First-principles data

r2SCAN run on heavily beryllium-doped SiGe (F-43m, 1.5×10²¹ dopant atoms/cm³ on 6.25% of the germanium sites), long-range-ordered alloy, regularly spaced neutral dopants, constrained to the pristine r2SCAN cell, no SO coupling (remark: not checked against measurements) finished: position of the L conduction-band minimum relative to Ec before doping = 0.421 eV, shift of the L-point conduction band valley relative to EC after doping = 0.042 eV
r2SCAN run on a-GaZnO (Ga:Zn = 1:2), O atom (bonded to 1 Ga and 3 Zn; 3.93 Å from the defect) at interstitial H (charge -1; as a hydroxyl; nearest metals Zn at 2.4 Å, Zn at 2.5 Å, Ga at 2.6 Å, Zn at 2.7 Å and Ga at 3.2 Å) (remark: such values missed their lab check; a learned potential made the glass; the structure isn't a minimum in HSE06; metals trap two of the electrons, and in HSE06 such forms are almost never as stable as charge +1; includes a lasting rearrangement of the glass) finished: ¹⁷O QCC (C_Q) = -2.88 MHz, η (EFG) = 0.54
r2SCAN run on amorphous In-Zn oxide (In:Zn = 1:2), O atom (bonded to 3 In and 1 Zn; 3.58 Å from the defect) at interstitial H (charge -1; as H on metal; nearest metals Zn at 1.9 Å, In at 1.9 Å, Zn at 1.9 Å, Zn at 3.2 Å and Zn at 3.2 Å) (remark: not checked against measurements; a learned potential made the glass; usually not the lowest form at this charge; includes a lasting rearrangement of the glass; without the cell's charged background, about 0.2 eV higher per unit of positive charge; with the core hole its sign may differ) finished: initial-state ΔBE(O 1s) vs. the O mean in the defect-free film = 0.30 eV, ΔEB(O 1s, initial state) with respect to the same site in the defect-free cell = -0.01 eV
r2SCAN ΔSCF on r2SCAN+rVV10 geometries run on pristine iridium (111) substrate, Ir atom (bonded to 5 C, and to 3 Ir of the surface) of intact adsorbed (1,5-cyclooctadiene)(ethylcyclopentadienyl)iridium, surface concentration Γ = 0.63 nm⁻² (remark: not checked against measurements; partly dissociated, with a bond stretched by over 18%; less sure for a transition metal in a compound) finished: core-level Ir 4f7/2 binding-energy shift (relative to Ir bonded to 9 C in gaseous Ir(EtCp)(cod), after adding the adsorbate-free surface's work function) = -0.15 eV, initial-state part of the Ir 4f7/2 shift (relative to Ir bonded to 9 C in gaseous Ir(EtCp)(cod), after adding the adsorbate-free surface's work function) = 2.46 eV, final-state (screening) part of the Ir 4f7/2 shift (relative to Ir bonded to 9 C in gaseous Ir(EtCp)(cod), after adding the adsorbate-free surface's work function) = -2.61 eV
optB88-vdW//rev-vdW-DF2 run on loss of one H atom from adsorbed SiH(CH3)3 to the Mo(110) surface, leaving Si(CH3)3* and H*, at a chlorine precoverage of 8.0 atoms per nm², lateral cell area: 1.12 nm² (remark: the same calculation in rev-vdW-DF2 missed its lab check on clean surfaces' barriers; the layer rearranges into a higher form than its reference, and a lower one may exist) finished: reaction barrier measured from the adsorbed reactant = 0.79 eV, saddle-point energy with respect to the gaseous reactant = 0.30 eV
transition-state theory with Eckart tunneling on ωB97M-V//ωB97X-D3(BJ) run on ligand redistribution RhF6(g) + TiCl4(g) → RhClF5(g) + TiCl3F(g) (remark: not checked against measurements; in ωB97M-V at 300 °C it's limited by collisions, so only an upper bound; overstated, as the saddle lies below the reactants; the pair may be trapped as a complex) finished: log10 k at 100 °C (high-pressure limit, k in cm³ molecule⁻¹ s⁻¹) = -9.7, log10 k at 200 °C (high-pressure limit, k in cm³ molecule⁻¹ s⁻¹) = -9.6, log10 k at 300 °C (high-pressure limit, k in cm³ molecule⁻¹ s⁻¹) = -9.6, log10 k at 400 °C (high-pressure limit, k in cm³ molecule⁻¹ s⁻¹) = -9.5
r2SCAN run on Al1 N1, complex formed by Sc on the Al site and a vacant Al site (Sc(Al)–Va(Al)), spin-polarized, total moment 2 μB at charge state -1 and 1 μB at charge state -2 (remark: such values missed their lab check) finished: FWHM at 0 K of the luminescence from electron capture by a centre of charge -1 = 0.43 eV, emission bandwidth at 0 K for hole capture by a center of charge -2 = 0.45 eV
PBEsol run on amorphous SiO2 with 4.1 OH per nm², band of the Si-O stretch of OH bonded to Si (mixed with the Si-O stretch of O bonded to Hf and Si; 2 modes per cell) at the reacting site after the step O-H* + O-Hf(C5H5)(NMe2)2* → (O)2Hf(C5H5)(NMe2)* + HNMe2 (earlier: HfCp(NMe2)3 binds at O-H and loses NMe2 as HNMe2), 1.5 nm² cell (remark: not checked against measurements; one small patch, and a learned potential made the glass; the product may have lower forms; rough, from few k-points) finished: IR band intensity per simulation cell (sum over both field directions parallel to the surface) = 780 km/mol
harmonic transition-state theory on RPBE//rev-vdW-DF2 run on formation of Ta(CH3OH)(CH3O)3(NH)* from Ta(CH3O)4(NH2)* on the N-terminated (10-11) facet of ε-phase TaN (remark: a bond is so stretched that an adsorbate may be little more than its pieces) finished: log10 of the rate constant of the forward reaction in s⁻¹ at 200 °C = 3.6, log10 of the rate constant of the forward reaction in s⁻¹ at 300 °C = 5.1, log10 of the rate constant of the forward reaction in s⁻¹ at 400 °C = 6.2
harmonic transition-state theory on optB88-vdW//rev-vdW-DF2 run on CHCHCHCC(ads) → CHCHCH(ads) + C2(ads) on η2-phase CuAl(001), Al/Cu-terminated, Miller indices referred to axes b < c < a (remark: the same calculation in rev-vdW-DF2 missed its lab check on barriers; the surface itself rearranges) finished: log10 of the rate constant of the forward reaction in s⁻¹ at 200 °C = 4.2, log10 of the rate constant of the forward reaction in s⁻¹ at 300 °C = 5.8, log10 of the rate constant of the forward reaction in s⁻¹ at 400 °C = 7.0, log10 of the reverse reaction rate per site in s⁻¹ at unit coverages and 300 °C = 7.3
r2SCAN run on a-InZnO (In:Zn = 1:1), O atom (bonded to 4 In; 3.28 Å from the defect) at interstitial H (charge -1; as H on metal; nearest metals In at 1.8 Å, Zn at 2.6 Å, In at 3.1 Å, Zn at 3.1 Å and Zn at 3.1 Å) (remark: not checked against measurements; a learned potential made the glass; usually not the lowest form at this charge; without the cell's charged background, about 0.2 eV higher per unit of positive charge; with the core hole its sign may differ) finished: initial-state ΔBE(O 1s) vs. the O mean in the defect-free film = -0.09 eV, ΔEB(O 1s, initial state) with respect to the same site in the defect-free cell = -0.22 eV
r2SCAN on r2SCAN+rVV10 geometries run on unsupported (001) thin film of β-phase (C2/m) Ga2O3 with a thickness of 6 cation layers, indexed on a 12.2 × 3.0 × 5.8 Å cell, 2×1 supercell, 1 O per face each replaced by 2 Cl, per 37 Å² cell (remark: not checked against measurements) finished: surface energy per unit area (mean of both faces, relative to the crystal and free HCl and H2O at 0 K) = 0.62 J m-2, energy relative to the bulk β (C2/m) phase and free HCl and H2O at 0 K = 119.5 meV per cation, energy of the exchange reaction between the bare film and HCl, evolving H2O, per O replaced by 2 Cl (negative if exothermic) = -2.317 eV